Computed values

At the SCAN+rVV10 level, PdMnN$_{2}$ [I-42d] shows a theoretical bandgap of 0.00 eV.
According to MACE-MPA-0 (machine-learned potential), SnPb$_{3}$SeTe$_{3}$ [R3m] (remark: without LO-TO splitting) has a top zone-centre optical mode of 152 cm-1.
According to r2SCAN, BaCaAl2O5 [Cm] has a median energy of optical transitions of 10.54 eV.
At the PBEsol level, Co$_{3}$FeB$_{4}$ [Pm] (uniaxial strain ε = -1.5% along [010]) shows a mean atomic volume of 7.5 Å³ per atom.
According to r2SCAN, Ni$_{2}$YLaGe$_{4}$ [Amm2] ((001) plane strained biaxially by -0.75%) has an electronic DOS in a window of about ±0.2 eV centered on the Fermi energy of 0.411 states/eV per atom, a ΔE vs. the undeformed cell of 1.073 meV per atom and an avg. in-plane stress (+ = tension) of -1.256 GPa.
At the r2SCAN level, YSe [Fm-3m] (lattice fixed to that of YS) shows an electronic DOS in a window of about ±0.2 eV centered on the Fermi energy of 0.415 states/eV per atom, an average electron speed at the Fermi level of 9.825 10⁵ m/s, a VRH shear modulus G of 51.86 GPa, a Young's modulus E in the Hill approximation of 138.6 GPa, an elastic modulus C$_{11}$ of 353.1 GPa and an elastic modulus C$_{12}$ of 35.01 GPa.
At the PET-OMat-S (machine-learned potential) level, Au$_{7}$Nb$_{6}$ [R-3m] shows a wavenumber of the lowest-lying optical phonon at the Brillouin zone centre (negative if imaginary) of 11.69 cm-1.
At the PET-OMAD-S (machine-learned potential) level, Ti$_{2}$HfN$_{2}$ [Immm] (remark: without LO-TO splitting) shows a top zone-centre optical mode of 612 cm-1.
According to PET-OMat-S (machine-learned potential), TlAgNa$_{2}$F$_{6}$ [R3] (under an applied pressure of 2.5 GPa) has a mean atomic volume of 15.0 Å³ per atom.
According to v2-sregTM, NiPd$_{2}$Mn$_{2}$Co$_{3}$ [P-4m2] has a magnetization M of 1.70 Bohr magnetons per atom.
At the PBEsol level, ZrSr$_{2}$O$_{2}$Se$_{2}$ [I4/mmm] (remark: doubtful) shows an average electron effective mass of 0.51 m0.
According to HSE06, Bi$_{3}$Ba$_{6}$S$_{2}$ [I4/mmm] has a formation enthalpy of -1.40 eV/atom.
According to GW (G0W0 from PBE), C$_{18}$H$_{10}$Cl$_{2}$ [P-1] has a theoretical bandgap of 2.60 eV.
At the rMS-RPBEl level, GaInMn$_{2}$La$_{6}$S$_{14}$ [P3] (AFM, alternating (0001) planes) (remark: doubtful: it includes the strain energy of another functional's geometry) shows an E − E$_{FM}$ (FM-initialized reference) of -91.11 meV per Mn atom.
According to r2SCAN, AuHg5 [P21/m] has a formation enthalpy of 0.06 eV/atom.
According to r2SCAN, Lu$_{2}$TeS [R-3m] has an a-axis length of 3.986 Å, a lattice parameter c of 20.17 Å, a ρ of 9.146 g/cc, a mean distance to the closest neighbouring atom of 2.762 Å and a minimum pair distance r$_{min}$ around Lu sites of 2.661 Å.
According to LDA, AuNiZrSi$_{2}$ [I-4m2] has a theoretical bandgap of 0.00 eV.
At the optB86b-vdW level, Ga2Al5P4Bi3 [R3m] (remark: doubtful: it includes the strain energy of another functional's geometry) shows a formation enthalpy of -0.18 eV/atom.
According to HSE12s, tetragonal Nb$_{5}$Ge$_{3}$ ((100) plane strained biaxially by -0.5%) has an electronic DOS in a window of about ±0.4 eV centered on the Fermi energy of 0.352 states/eV per atom.
At the HSE06 level, Sc$_{2}$TlRbSe$_{4}$ [P-6m2] (lattice fixed to that of RbTlSc$_{2}$S$_{4}$) shows a bulk modulus B$_{0}$ of 73 GPa.
At the HSE06 level, AlNdSi$_{2}$ [P-3m1] shows a magnetization M of 0.77 Bohr magnetons per atom.
At the AK13 level, scheelite WSrO$_{4}$ [I4$_{1}$/a] (uniaxial strain ε = +1.5% along [110]) (remark: doubtful) shows an average electron effective mass of 4.16 m0.
At the HSE06 level, CdMgS$_{2}$ [Pmn2$_{1}$] shows a theoretical bandgap of 3.10 eV.
According to HSE06, InNbO4 [C2/c] has a theoretical bandgap of 3.98 eV.